At the MACE-MPA-0 (machine-learned potential) level, ScGa3O6 (R3, no. 146) (+2.25% uniaxial strain along [11-20]) shows an elastic strain energy of 3.543 meV atom⁻¹ and a uniaxial normal stress (compression negative) of 4.850 GPa.
At the PET-OMat-S (machine-learned potential) level, IrNi2Cu2Al5 (Cm, no. 8) (+1% biaxial strain in the (001) plane) shows an elastic strain energy of 2.118 meV atom⁻¹ and an avg. in-plane stress (+ = tension) of 2.452 GPa.
According to PET-OMAD-S (machine-learned potential), InAl5N6 (P3m1, no. 156) (-0.8% biaxial strain in the (0001) plane) has an elastic strain energy of 1.800 meV atom⁻¹ and an avg. in-plane stress (+ = tension) of -3.233 GPa.
At the PET-OMat-S (machine-learned potential) level, HfZrTiN3 (P3m1, no. 156) (+0.75% biaxial strain in the (0001) plane) shows an elastic strain energy of 1.617 meV atom⁻¹ and an avg. in-plane stress (+ = tension) of 3.087 GPa.
At the PET-MAD-S 1.6 (machine-learned potential) level, CsCl-type YZn (-1% biaxial strain in the (111) plane) shows an elastic strain energy of 1.694 meV atom⁻¹ and an avg. in-plane stress (+ = tension) of -1.242 GPa.
At the PET-OMat-S (machine-learned potential) level, ordered Zr0.5Ti0.5Si2 (F222, no. 22) (+0.8% uniaxial strain along [010]) shows an elastic strain energy of 0.590 meV atom⁻¹ and a uniaxial normal stress (compression negative) of 1.576 GPa.
At the PET-OMat-S (machine-learned potential) level, RuFe3Si4 (R3, no. 146) (+0.5% biaxial strain in the (0001) plane) shows an elastic strain energy of 0.753 meV atom⁻¹ and an avg. in-plane stress (+ = tension) of 2.062 GPa.
At the LDA level, InP (+1% biaxial strain in the (001) plane) shows an elastic strain energy of 1.429 meV atom⁻¹ and an avg. in-plane stress (+ = tension) of 0.911 GPa.
At the PBEsol level, a 2D slab of MgI2 (-0.8% uniaxial strain in its plane, at right angles to a shortest lattice vector) shows an elastic strain energy of 0.307 meV atom⁻¹ and a uniaxial membrane stress (negative in compression) of -0.235 N/m.
According to PET-OMat-S (machine-learned potential), K5CuSb2 (R-3m) (-2.4% biaxial strain in the (0001) plane) has an elastic strain energy of 6.012 meV atom⁻¹ and an avg. in-plane stress (+ = tension) of -1.140 GPa.
At the rev-vdW-DF2 level, CdGeSb2Te5 (P3m1, no. 156) (-2.25% biaxial strain in the (0001) plane, other dimensions held) shows an elastic strain energy of 10.24 meV atom⁻¹ and an avg. in-plane stress (+ = tension) of -2.362 GPa.
At the revPBE+D3(BJ) level, a sheet of ZnCl2 (-1% biaxial strain in its plane) shows an elastic strain energy of 1.705 meV atom⁻¹ and a mean in-plane stress (σ_xx + σ_yy)/2 (negative in compression) of -0.625 N/m.
According to PET-OMAD-S+D3(BJ) (machine-learned potential), CuAu-ordered Ga2SbAs (P-4m2) (+2.25% biaxial strain in the (100) plane) has an elastic strain energy of 9.440 meV atom⁻¹ and an avg. in-plane stress (+ = tension) of 2.636 GPa.
At the PBE level, Ga (I-43d, no. 220) (+3% uniaxial strain along [110], other dimensions held) (remark: doubtful) shows an elastic strain energy of 3.651 meV atom⁻¹.
At the AM05 level, LuAuGe (P6_3mc, no. 186) (-0.75% uniaxial strain along [11-20]) shows an elastic strain energy of 0.446 meV atom⁻¹ and a uniaxial normal stress (compression negative) of -0.963 GPa.
According to PBEsol, InAlPSb (P3m1, no. 156) (+2.25% biaxial strain in the (11-20) plane) has an elastic strain energy of 9.569 meV atom⁻¹ and an avg. in-plane stress (+ = tension) of 2.503 GPa.